Computed values

## Ge2N2O in Cmc21, +0.8% biaxial strain in the (001) plane
DD-RSH-CAM results
computed bandgap energy: 5.7 eV

## In2CN2O2 in P6_3/mmc, no. 194
GGA-PBEsol results
remark: without LO-TO splitting
highest optical phonon frequency at Γ: 2190 1/cm

## LiBeBi in P6_3mc, no. 186
PET-OMAD-S+D3(BJ) (machine-learned potential) results
compression modulus: 57 GPa

## Mg3Zn3S2Te3Se in Cm
r²SCAN results
unit-cell parameter a: 18.24 Å
unit-cell edge length b: 4.207 Å
lattice parameter c: 8.484 Å
calculated density: 4.169 g/cm³
⟨d_NN⟩: 2.501 Å
β (conventional cell): 103.5 °

## AgAlSiS4 in I-4, no. 82
TPSS results
computed direct band gap: 3.196 eV

## ZrAgZn2 in Fm-3m, no. 225
mBEEF results
density of states within about 0.2 eV of the Fermi energy: 0.439 states/eV per atom
average v_F: 5.280 10⁵ m/s

## WRu2Co in P4/mmm, no. 123
GGA-PBEsol results
lowest optical phonon frequency at Γ (imaginary shown as negative): 122.1 1/cm
ab-plane electron-phonon resistivity at 300 K: 11.39 μΩ·cm
phonon-limited resistivity along the c axis at 300 K: 13.39 μΩ·cm
electron-phonon mass enhancement parameter λ: 0.383
conduction-electron mean free path at 300 K: 7.483 nm

## Li2SnO3 in Cmmm, no. 65, under uniaxial strain of -1.2% in the [100] direction
PET-OMat-S (machine-learned potential) results
remark: without LO-TO splitting
highest optical phonon frequency at Γ: 617 1/cm

## Ru4Al3Ge in P4/mmm, on the lattice of Fe4Al3Ge
GGA-PBEsol results
lowest optical phonon frequency at Γ (imaginary shown as negative): 117.2 1/cm

## CoIr3Sb4TeSe3 in R3
GGA-PBEsol results
m_h* (harmonic average over directions): 0.379 m₀
Hill shear modulus: 81.41 GPa
VRH-averaged elastic modulus E: 203.5 GPa
c11: 244.6 GPa
c12: 87.16 GPa
c13: 84.42 GPa

## Hf2ZrWN4 in Pmm2, no. 25
TM results
E_form: -1.4 eV/atom

## Ga3AlP3Sb in R3m, no. 160
HISS results
computed direct band gap: 0.982 eV
m_h* (harmonic average over directions): 0.213 m₀

## Mg2NiSi in P63/mmc
MACE-MPA-0 (machine-learned potential) results
compression modulus: 84 GPa

## N in C2/c, no. 15, pressure: 2 GPa
r2SCAN+D3(BJ) results
lowest optical phonon frequency at Γ (imaginary shown as negative): 84.29 1/cm

## SrHOBr in P6_3mc, no. 186
GGA-PBEsol results
E_form: -2.1 eV/atom

## Ge7C3 in Imm2
PET-OMat-S (machine-learned potential) results
E_form: 0.5 eV/atom

## GeZr2O6 in Cm, no. 8
GGA-PBEsol results
average high-frequency dielectric constant: 4.722
n_∞ (orientational average): 2.173

## CuSbSn in P4/nmm
LDA results
E_form: 0.1 eV/atom

## YIn2GaN4 in P-42m, no. 111, in the unit cell of YScIn2N4
GGA-PBEsol results
remark: doubtful
static relative permittivity: 14

## ordered In0.5Ga0.5N in P-4m2, no. 115
PET-OMat-S (machine-learned potential) results
cell volume per atom: 14 Å^3/atom

## ZrAuGa in F-43m, +0.75% uniaxial strain along [001]
GGA-PBEsol results
strain energy E_s: 0.334 meV/atom
uniaxial stress (+ tensile, − compressive): 0.752 GPa

## Cd2HgZn3S6 in P3m1, no. 156, (10-10)-plane biaxial strain: -1%
r²SCAN results
remark: without LO-TO splitting
highest optical phonon frequency at Γ: 344 1/cm

## CsBrF2 in Pnnm, no. 58, (010)-plane biaxial strain: +0.5%
WC results
computed direct band gap: 3.526 eV

## Ag2CaPbBr6 in R3
SCAN results
remark: doubtful: it includes the strain energy of another functional's geometry
E_form: -1.2 eV/atom